hybrid DFT (HSE06) gives wz-AlN:Ga,Lu with 8.33% Ga and 8.33% Lu as percentages of all cation sites (relaxed lattice parameters and positions (zero stress), one Al₄₀Ga₄Lu₄N₄₈ SQS, no configurational averaging) (remark: not checked against measurements) a lattice parameter a of 3.163 Å and a lattice parameter c of 5.037 Å. DFT (PBEsol) predicts that a TiO₂/ZrO₂ superlattice (rutile phase, (100) stacking) (alternating 1 and 3 cation layers, zero stress, space group P2, axes of the ideal rutile cell) (remark: not checked against measurements) has a lattice parameter a of 4.782 Å, a cell parameter along the b axis of 4.779 Å, a c of 3.209 Å, a V/Z of 36.66 Å^3 and a maximum angular distortion of the unit cell from 90° of 1.0 deg. r²SCAN+rVV10 predicts that perovskite-phase SrTiO₃ with 1 zinc and 2 tantalum co-substituted for titanium in every 8 formula units (minimum-energy configuration among those sampled, fully optimized, P1 symmetry, a ≤ b ≤ c in pseudocubic notation) (remark: not checked against measurements; its symmetry isn't settled) has a lattice parameter a of 3.912 Å, a cell parameter along the b axis of 3.912 Å, a c of 3.977 Å, a V/Z of 60.87 Å^3 and an average cation–anion–cation bond angle between linked octahedra of 171.2 deg. DFT (PBEsol) gives polar orthorhombic (Pca21) ZrO2 with Te on 6.25% of the cation sites (stress-free, one quasi-random Zr30Te2O64 cell) (remark: not checked against measurements) a lattice parameter a of 5.279 Å, a unit-cell edge b of 5.066 Å and a lattice parameter c of 5.081 Å. DFT (LDA) predicts that anatase (TiO₂)_8 containing 1 substitutional Sn at Ti positions (sp. gr. P-42m, zero applied stress, in the ideal anatase basis with b ≥ a) (remark: not checked against measurements) has a lattice parameter a of 3.758 Å, a cell parameter along the b axis of 3.758 Å, a c of 9.667 Å and a V/Z of 34.13 Å^3. DFT (LDA) predicts that anatase TiO₂ co-doped with 1 Y substituting for Ti and 1 interstitial Li per 8 formula units (lowest in energy of the configurations sampled, Cm structure relaxed to zero stress, undistorted anatase axes a ≤ b) (remark: not checked against measurements; functionals give different space groups) has a lattice parameter a of 3.757 Å, a cell parameter along the b axis of 3.833 Å, a c of 9.885 Å, a V/Z of 35.59 Å^3 and a maximum angular distortion of the unit cell from 90° of 0.2 deg. DFT (PBEsol) gives Sc-substituted rutile TiO₂ (8-f.u. supercell, 2 Sc_Ti, 1 oxygen vacancy) (-2% biaxially strained (110) film, most stable arrangement identified, orthorhombic Imm2, axes as in ideal rutile, taking a ≤ b) (remark: not checked against measurements; for one orientation of the dopants) a lattice parameter a of 4.662 Å, a cell parameter along the b axis of 4.662 Å, a c of 2.984 Å, a V/Z of 32.25 Å^3 and a maximum angular distortion of the unit cell from 90° of 6.2 deg. DFT (LDA) gives Ga-substituted rutile TiO₂ (8-f.u. supercell, 2 Ga_Ti, 1 oxygen vacancy) (most energetically favorable configuration examined, (001) film with -2% biaxial misfit strain, symmetry Cm, ideal rutile parent-cell axes a ≤ b) (remark: not checked against measurements) a lattice parameter a of 4.459 Å, a cell parameter along the b axis of 4.459 Å, a c of 2.991 Å, a V/Z of 29.72 Å^3 and a maximum angular distortion of the unit cell from 90° of 1.8 deg. DFT (LDA) gives cerium-doped ZrO₂ in the polar Pca2_1 phase, Ce on 6.25% of cation sites ((111) layer biaxially strained by +1%, one Zr₃₀Ce₂O₆₄ quasirandom cell, no configurational averaging) (remark: not checked against measurements) a lattice parameter a of 5.248 Å, a unit-cell edge b of 5.067 Å and a lattice parameter c of 5.078 Å. r²SCAN+rVV10 predicts that boron-doped wurtzite GaN (4.17% of cation sites) ((0001) layer biaxially strained by +1%, one Ga₄₆B₂N₄₈ quasirandom cell, no configurational averaging) (remark: not checked against measurements) has a lattice parameter a of 3.182 Å and a lattice parameter c of 5.109 Å. DFT (r2SCAN) predicts that NaCl-type ZnO with Ca substituting 8.33% of the cations (relaxed lattice parameters and positions (zero stress), one Zn₄₄Ca₄O₄₈ SQS, no configurational averaging) (remark: not checked against measurements) has a lattice parameter a of 4.312 Å. DFT (PBEsol) gives anatase TiO₂ co-doped with 1 N substituting for O and 1 interstitial H per 8 formula units (lowest in energy of the configurations sampled, Cm structure relaxed to zero stress, undistorted anatase axes a ≤ b) (remark: not checked against measurements) a lattice parameter a of 3.762 Å, a cell parameter along the b axis of 3.786 Å, a c of 9.577 Å, a V/Z of 34.10 Å^3 and a maximum angular distortion of the unit cell from 90° of 0.5 deg.